crystal & space group & case & functional & remark & result \\
\hline
N2 Y1 & No. 225 & - & rMS-RPBEl & - & density of electronic states g(E) within roughly 0.2 eV on either side of the Fermi level 1.187 states/eV per atom; Fermi velocity averaged over the Fermi surface 3.695 10⁵ m/s \\
CuAu5 & P2/m & - & BEEF-vdW & - & density of electronic states g(E) within roughly 0.2 eV on either side of the Fermi level 0.271 states/eV per atom \\
Co2 Fe1 Ru1 Y4 & No. 6 & (010) biaxial strain, ε = -0.75% & HSE06 & doubtful: the cells may be in different spin or electronic states, so their differences needn't come from the stated change & density of electronic states g(E) within roughly 0.2 eV on either side of the Fermi level 0.576 states/eV per atom; spin polarisation near the Fermi level -13.56 %; maximum site-projected spin moment 3.039 μB; E_strained − E_unstrained 0.471 meV/atom \\
Al1 Ru5 Ti4 & No. 123 & +2.4% strain along [100], no Poisson relaxation & OFR2 & - & density of electronic states g(E) within roughly 0.2 eV on either side of the Fermi level 0.247 states/eV per atom \\
ordered W0.4Mo0.6N & No. 187 & - & r2SCAN & - & density of electronic states g(E) within roughly 0.2 eV on either side of the Fermi level 0.581 states/eV per atom \\
Mn4 Ni1 & No. 87 & - & r2SCAN & - & density of electronic states g(E) within roughly 0.2 eV on either side of the Fermi level 1.248 states/eV per atom \\
Sc2RuPt & Fm-3m & - & HSE06 & - & density of electronic states g(E) within roughly 0.2 eV on either side of the Fermi level 0.143 states/eV per atom \\
Ge1 Si2 W2 Zr1 & No. 38 & - & PBEsol & - & density of electronic states g(E) within roughly 0.2 eV on either side of the Fermi level 0.481 states/eV per atom \\
ZnBi2 & P-3m1 & - & HSE06 & doubtful: the cells may differ in a second way, such as a distortion that only some of them made, so their differences needn't come from the stated change & density of electronic states g(E) within roughly 0.2 eV on either side of the Fermi level 0.305 states/eV per atom \\
Al1 Au1 Ni2 & No. 216 & constrained to the Ni2AuSn lattice & MS2 & - & density of electronic states g(E) within roughly 0.2 eV on either side of the Fermi level 0.782 states/eV per atom; Fermi velocity averaged over the Fermi surface 4.107 10⁵ m/s; spin polarisation near the Fermi level -36.55 %; maximum site-projected spin moment 0.564 μB \\
AlScPt2Ga2 & P-3m1 & on the lattice of MgScPt2Ga2 & PBEsol & - & density of electronic states g(E) within roughly 0.2 eV on either side of the Fermi level 0.425 states/eV per atom \\
Fe3PtNi2 & P3m1 & on the lattice of Ru3PtNi2 & LDA & - & density of electronic states g(E) within roughly 0.2 eV on either side of the Fermi level 1.405 states/eV per atom; spin polarisation near the Fermi level -71.18 %; maximum site-projected spin moment 2.715 μB; μ_orb of the most magnetic element 0.082 μB \\